Calculated properties

B11 AgZr; PBEsol; N(E) within ~0.2 eV of EF 0.554 states/eV per atom; mean magnitude of the group velocity on the Fermi surface 5.033 10⁵ m/s; polarization-averaged intraband plasma energy 4.620 eV; in-plane Drude plasma frequency 4.730 eV; Drude ħω_p (c-axis component) 4.391 eV; orientationally averaged ρλ figure of merit 12.57 10⁻¹⁶ Ω m²
hcp cadmium; PBEsol; N(E) within ~0.2 eV of EF 0.232 states/eV per atom; mean magnitude of the group velocity on the Fermi surface 13.27 10⁵ m/s; polarization-averaged intraband plasma energy 7.963 eV; in-plane Drude plasma frequency 7.527 eV; Drude ħω_p (c-axis component) 8.769 eV; orientationally averaged ρλ figure of merit 12.17 10⁻¹⁶ Ω m²
fcc rhenium; rev-vdW-DF2; N(E) within ~0.2 eV of EF 0.859 states/eV per atom; mean magnitude of the group velocity on the Fermi surface 7.354 10⁵ m/s; Hill-averaged shear modulus GH 191.2 GPa; Hill-averaged Young's modulus 491.0 GPa; c11 574.7 GPa; c12 280.7 GPa; vs measured: Re (P63/mmc): shear modulus = 180 GPa (polycrystal), Young's modulus = 466 GPa (293 K)
WSi3C4 (P3m1); GFN1-xTB (tight binding); N(E) within ~0.2 eV of EF 0.250 states/eV per atom; Hill-averaged shear modulus GH 96.51 GPa; Hill-averaged Young's modulus 247.3 GPa; c11 320.2 GPa; c12 121.3 GPa; c13 104.7 GPa